Computed values

Q: What does MVS give for BaAgBiS3 (P21/m)?
A: The mean electron effective mass is 0.43 m_e.

Task: estimate the vdW-DF-C09 result for ZrMo2O8 (zirconium molybdate) (No. 164) (+2% uniaxial strain along [1-100]).
Answer: mean electron effective mass 0.78 m_e

Task: estimate the r2SCAN result for Zn4InAlO7 (P63/mmc) (-2.4% uniaxial strain along [1-100], other dimensions held).
Answer: mean electron effective mass 0.27 m_e

Q: What does rVV10 give for C50H48N6S2 (No. 2)?
A: The mean electron effective mass is 2.15 m_e.

Task: estimate the r2SCAN result for K2Te5 (No. 12).
Answer: mean electron effective mass 0.16 m_e

Q: What does WC give for GaAlPAs (P3m1)?
A: The mean electron effective mass is 0.10 m_e.

Q: What does r2SCAN give for CdZn4SeTe4 (Cm)?
A: The mean electron effective mass is 0.13 m_e.

Task: estimate the r2SCAN result for FeCuBr2I2 (No. 1) (+2% biaxial strain in the (010) plane) (remark: doubtful).
Answer: mean electron effective mass 5.07 m_e

Q: What does TM give for ordered Sc0.5Al2.5BN4 (No. 156)?
A: The mean electron effective mass is 0.90 m_e.

Task: estimate the mTASK result for Cs2Na3Br5 (C2/m).
Answer: mean electron effective mass 0.71 m_e

Q: What does r2SCAN+D3(BJ) give for WS2 (tungsten disulphide) (No. 187) (+0.75% biaxial strain in the (0001) plane) (remark: doubtful)?
A: The mean electron effective mass is 0.43 m_e.

Q: What does HSE06 give for orthorhombic iron disilicide (+3% biaxial strain in the (100) plane, other dimensions held) (remark: doubtful: two programs disagree under PBEsol)?
A: The mean electron effective mass is 2.94 m_e.